First-principles data

r2SCAN+D4 gives Y2Br3 [C2/m, No. 12] a calculated electronic band gap of 0.85 eV.